| formula | symmetry | functional | remark | net magnetic moment μ [Bohr magnetons per atom] |
|---|---|---|---|---|
| tetragonal Pb2Cl3F | P-4m2 | r2SCAN | - | 0.00 |
| rhombohedral Nb3YS6 | R32 | r2SCAN | - | 0.00 |
| ZrVAs | I4/mmm | r2SCAN | - | 0.00 |
| monoclinic CrCsSbO6 | P21/m | r2SCAN | - | 0.00 |
| Ti3Rh5 | Pbam | r2SCAN | - | 0.00 |
| rhombohedral CdSeO3 | R-3 | r²SCAN+rVV10 | - | 0.00 |
| LuCuCd2Se4 | R3m | r²SCAN+rVV10 | - | 0.00 |
| Ca2ZnMoN4 | I-4 | r2SCAN | - | 0.00 |
| cubic BiSr3N | Pm-3m | HSE06 | - | 0.00 |
| alpha-Cu2BaSe2 | - | HSE06 | - | 0.00 |
| trigonal CoNaP2S6 | P312 | r²SCAN+rVV10 | - | 0.00 |
| orthorhombic NiGeSe | Pmn21 | r2SCAN | - | 0.00 |
| Nb6B2C | P-31m | r2SCAN | - | 0.00 |
| hexagonal RbTe | P-62m | r2SCAN | - | 0.00 |
| tetragonal Ru2CaGe2 | I4/mmm | r2SCAN | - | 0.00 |
| hexagonal Zn2Na2AsP | P-6m2 | HSE06 | - | 0.00 |
| tetragonal Zn3Ni2 | I4/mmm | r2SCAN | - | 0.00 |
| cubic SnIrHf | F-43m | r2SCAN | - | 0.00 |
| ZnGe4S5 | P3m1 | r²SCAN+rVV10 | - | 0.00 |
| LiPdCuGe | F-43m | r2SCAN | - | 0.00 |
| orthorhombic OsTa | Cmmm | r2SCAN | - | 0.00 |
| α-BaTiP2O8 | - | r²SCAN+rVV10 | - | 0.00 |
| trigonal Sn2Rb3Br9 | P3m1 | r²SCAN+rVV10 | - | 0.00 |
| NaBa2TcH6 | Fm-3m | PBEsol | - | 0.00 |
| cubic BiAgS2 | Fd-3m | r²SCAN+rVV10 | - | 0.00 |
| rhombohedral Ni6Co6CeB6 | R-3m | r2SCAN | the magnetic order is undecided | 0.31 |
| triclinic Nb2Hg3O2F8 | P1 | r²SCAN+rVV10 | - | 0.00 |
| orthorhombic BaS2C2N2 | Pnnm | PBEsol | - | 0.00 |
| orthorhombic CaBa2I6 | Immm | r²SCAN+rVV10 | - | 0.00 |
| monoclinic TiOF2 | Pm | r2SCAN | - | 0.00 |
| orthorhombic AlBe2Ti2 | Fdd2 | r2SCAN | - | 0.30 |
| ThBC | Cmcm | r²SCAN+rVV10 | - | 0.00 |